DFT results

compound	case	method	remark	result
In-Zn-O in the amorphous phase (In:Zn at. ratio 5:1)	In atom (with a share of the trapped electrons; neighbours O at 2.13, 2.22, 2.25 and 2.27 Å; nearest metal In at 3.02 Å; 1.81 Å from the defect) at an O vacancy (charge 0; the missing O was bonded to 3 In; nearest metals In at 1.8 Å, In at 1.9 Å, In at 2.2 Å, Zn at 3.4 Å and Zn at 3.5 Å)	HSE06 ΔSCF on r2SCAN geometries	not checked against measurements; a learned potential made the glass; it may ionize in a larger cell; includes a lasting rearrangement of the glass	In 3d chemical shift in binding energy, referenced to the average of all In sites in the defect-free film -0.46 eV
amorphous In-Ga-Zn oxide (In:Ga:Zn = 3:2:1)	In atom (with a share of the trapped electrons; neighbours O at 2.13, 2.13 and 2.18 Å; nearest metal Zn at 3.04 Å; 1.7 Å from the defect) at an O vacancy (charge 0; the missing O was bonded to 2 In, 1 Ga and 1 Zn; nearest metals In at 1.7 Å, Ga at 1.8 Å, Zn at 2.2 Å, In at 2.4 Å and In at 3.4 Å)	LAK ΔSCF on r2SCAN geometries	not checked against measurements; a learned potential made the glass	In 3d chemical shift in binding energy, referenced to the average of all In sites in the defect-free film -0.30 eV
amorphous In-Ga oxide (In:Ga = 2:1)	In atom (neighbours O at 2.11, 2.20, 2.38, 2.39, 2.48 and 2.60 Å; H at 1.75 Å; nearest metal In at 3.06 Å; 1.75 Å from the defect) at interstitial H (charge -1; as H on metal; nearest metals In at 1.7 Å, Ga at 2.6 Å, In at 2.8 Å, In at 3.0 Å and In at 3.4 Å)	HSE06 ΔSCF on r2SCAN geometries	not checked against measurements; a learned potential made the glass; usually not the lowest form at this charge; includes a lasting rearrangement of the glass; without the cell's charged background, about 0.2 eV higher per unit of positive charge	In 3d chemical shift in binding energy, referenced to the average of all In sites in the defect-free film 0.02 eV
In-Ga-O in the amorphous phase (In:Ga at. ratio 1:1)	In atom (with a share of the trapped electrons; neighbours O at 2.09, 2.14 and 2.15 Å; nearest metal Ga at 2.60 Å; 1.66 Å from the defect) at an O vacancy with one H 2.1 Å away (charge -1; as H on metal; the missing O was bonded to 3 Ga; the metals nearest to the vacant site are Ga at 1.7 Å, In at 1.7 Å, Ga at 2.7 Å, Ga at 3.3 Å and Ga at 3.4 Å)	r2SCAN ΔSCF	not checked against measurements; a learned potential made the glass; metals trap two of the electrons, and in HSE06 such forms are almost never as stable as charge +1; includes a lasting rearrangement of the glass; without the cell's charged background, about 0.2 eV higher per unit of positive charge	In 3d chemical shift in binding energy, referenced to the average of all In sites in the defect-free film 0.20 eV
a-InGaZnO (In:Ga:Zn = 1:4:1)	In atom (neighbours O at 2.02, 2.06, 2.07 and 2.08 Å; nearest metal Ga at 3.32 Å), undefected host, quenched structure no. 6	HSE06 ΔSCF on r2SCAN geometries	not checked against measurements; a learned potential made the glass	In 3d chemical shift in binding energy, referenced to the average of all In sites in the defect-free film 0.25 eV
cubic indium oxide	(Mo_In + O_i) complex, charge +3, on the In site with 6 O at 2.13 to 2.23 Å, atom: In with 6 O at 2.08 to 2.41 Å, 3.3 Å from the defect	HSE06 ΔSCF on r2SCAN geometries	such values missed their lab check, which had only other elements	In 3d core-level shift relative to the same site in the perfect crystal 1.29 eV; In 3d core-level binding energy shift relative to the average over In sites in the perfect crystal 1.31 eV
In-Zn-O in the amorphous phase (In:Zn at. ratio 1:3)	In atom (with a share of the trapped electrons; neighbours O at 2.12, 2.18, 2.28 and 2.30 Å; nearest metal Zn at 2.86 Å; 1.71 Å from the defect) at an O vacancy with one H 2.4 Å away (charge -1; as H on metal; the missing O was bonded to 1 In and 3 Zn; the metals nearest to the vacant site are In at 1.7 Å, Zn at 1.8 Å, Zn at 2.0 Å, Zn at 2.3 Å and In at 3.3 Å)	HSE06 ΔSCF on r2SCAN geometries	not checked against measurements; a learned potential made the glass; it may ionize in a larger cell; metals trap two of the electrons, and in HSE06 such forms are almost never as stable as charge +1; without the cell's charged background, about 0.2 eV higher per unit of positive charge	In 3d chemical shift in binding energy, referenced to the average of all In sites in the defect-free film -0.99 eV
amorphous-Al2O3/bixbyite-In2O3(001) stack	In atom (bonded to 5 O at 2.08 to 2.26 Å; 2.7 Å from the defect's centre; 0.8 Å into the bixbyite In2O3 from the interface) at an O vacancy with added F (charge +1; 1.4 Å into the amorphous Al2O3 from the interface) in a stack	PBEsol ΔSCF on HSE06 geometries	atoms' shifts narrowly missed their lab check; one small model of the interface	ΔE_B(In 3d) relative to the same atom in the defect-free system 0.58 eV; In 3d core-level shift in the initial-state approximation, with respect to the same atom in the absence of the defect 0.58 eV; screening part of the defect-induced In 3d core-level shift (same atom, with vs. without the defect) 0.00 eV
In-Ga-O in the amorphous phase (In:Ga at. ratio 1:2)	In atom (neighbours O at 2.07, 2.08, 2.09, 2.10 and 2.59 Å; nearest metal Ga at 3.14 Å; 2.73 Å from the defect) at interstitial H (charge +1; as a hydroxyl; nearest metals Ga at 2.3 Å, Ga at 2.7 Å, In at 2.7 Å, Ga at 2.8 Å and Ga at 2.9 Å)	LAK ΔSCF on r2SCAN geometries	not checked against measurements; a learned potential made the glass; includes a lasting rearrangement of the glass; without the cell's charged background, about 0.2 eV higher per unit of positive charge	In 3d chemical shift in binding energy, referenced to the average of all In sites in the defect-free film 0.28 eV
a-InGaZnO (In:Ga:Zn = 5:1:3)	nearest metal to an H on metal at an O vacancy holding two H (charge +2)	HSE06 ΔSCF on r2SCAN geometries	not checked against measurements; a learned potential made the glass; without the cell's charged background, about 0.2 eV higher per unit of positive charge; some sites include a lasting rearrangement of the glass	In 3d XPS binding-energy shift from the element's average in the defect-free film (mean over 5 In-occupied sites) 0.30 eV; lowest In 3d binding energy shift among 5 In sites with respect to the In average in the defect-free film -0.02 eV; XPS binding-energy shift of In 3d from the indium average in the defect-free film (highest value among 5 sites where the probed atom is In) 0.77 eV
amorphous In-Ga-Zn oxide (In:Ga:Zn = 4:1:1)	In atom (neighbours O at 2.16, 2.22, 2.27, 2.32 and 2.49 Å; H at 1.78 Å; nearest metal Zn at 3.15 Å; 1.78 Å from the defect) at two interstitial H from a split H2 (charge 0; as one H on metal and a hydroxyl; the metals nearest to either H are In at 1.8 Å, In at 2.6 Å, In at 2.6 Å, In at 2.6 Å and In at 2.7 Å)	r2SCAN ΔSCF	not checked against measurements; a learned potential made the glass	In 3d chemical shift in binding energy, referenced to the average of all In sites in the defect-free film 0.08 eV
amorphous phase of InGaZnO4 (3 K/ps quench)	In atom (with a share of the trapped electrons; neighbours O at 2.22, 2.22, 2.25, 2.50 and 2.58 Å; nearest metal In at 2.86 Å; 1.9 Å from the defect) at an O vacancy (charge 0; the missing O was bonded to 2 In and 2 Zn; nearest metals In at 1.9 Å, In at 1.9 Å, Zn at 2.2 Å, Zn at 2.3 Å and Ga at 3.4 Å)	LAK ΔSCF on r2SCAN geometries	not checked against measurements; a learned potential made the glass	In 3d chemical shift in binding energy, referenced to the average of all In sites in the defect-free film 0.32 eV
a-InGaZnO (In:Ga:Zn = 10:1:1)	In atom (neighbours O at 2.08, 2.10, 2.17, 2.19 and 2.23 Å; nearest metal Zn at 3.15 Å; 2.33 Å from the defect) at an O vacancy (charge +2; the missing O was bonded to 2 In and 1 Zn; nearest metals Zn at 1.9 Å, In at 2.2 Å, In at 2.3 Å, In at 3.2 Å and In at 3.5 Å)	HSE06 ΔSCF on r2SCAN geometries	not checked against measurements; a learned potential made the glass; without the cell's charged background, about 0.2 eV higher per unit of positive charge	In 3d chemical shift in binding energy, referenced to the average of all In sites in the defect-free film 0.44 eV
non-crystalline Al2O3 layer over a non-crystalline In3GaZn2O8 underlayer	In atom (bonded to 4 O at 2.01 to 2.18 Å; 2.3 Å from the defect's centre; 1.1 Å into the amorphous In3GaZn2O8 from the interface) at an O vacancy (charge +2; 0.6 Å into the amorphous In3GaZn2O8 from the interface) in a stack	HSE06 ΔSCF	atoms' shifts narrowly missed their lab check; one small model of the interface; includes a wider rearrangement of the stack; atoms move off their sites	ΔE_B(In 3d) relative to the same atom in the defect-free system 0.82 eV
amorphous In-Zn oxide (In:Zn = 2:1)	In atom (with a share of the trapped electrons; neighbours O at 2.19, 2.20, 2.21 and 2.21 Å; nearest metal Zn at 2.62 Å; 3.95 Å from the defect) at interstitial H (charge -1; as a hydroxyl; nearest metals Zn at 2.5 Å, In at 2.6 Å, In at 2.6 Å, Zn at 2.7 Å and In at 2.9 Å)	HSE06 ΔSCF on r2SCAN geometries	not checked against measurements; a learned potential made the glass; it may ionize in a larger cell; metals trap two of the electrons, and in HSE06 such forms are almost never as stable as charge +1; includes a lasting rearrangement of the glass; without the cell's charged background, about 0.2 eV higher per unit of positive charge	In 3d chemical shift in binding energy, referenced to the average of all In sites in the defect-free film -0.57 eV
a-InGaZnO (In:Ga:Zn = 3:1:1)	In atom (with a share of the trapped electrons; neighbours O at 2.14, 2.27, 2.28, 2.37 and 2.38 Å; nearest metal Zn at 2.76 Å; 1.83 Å from the defect) at an O vacancy (charge 0; the missing O was bonded to 2 In and 2 Zn; nearest metals Zn at 1.6 Å, Zn at 1.8 Å, In at 1.8 Å, In at 2.5 Å and Zn at 3.7 Å)	r2SCAN ΔSCF	not checked against measurements; a learned potential made the glass	In 3d chemical shift in binding energy, referenced to the average of all In sites in the defect-free film -0.14 eV